Computed values

a-InGaZnO₄ (low density, 5.24 g/cc), O atom (bonded to 1 In, 1 Ga and 1 Zn; 2.78 Å from the defect) at an O vacancy holding two H (charge +2; as one H on metal and a hydroxyl; the missing O was bonded to 2 Ga and 2 Zn; nearest metals Ga at 1.8 Å, Ga at 1.9 Å, Zn at 2.6 Å, Zn at 3.4 Å and Zn at 3.6 Å)
functional: LAK on r²SCAN geometries
remark: such values missed their lab check; a learned potential made the glass; includes a lasting rearrangement of the glass
C_Q(¹⁷O): -5.04 MHz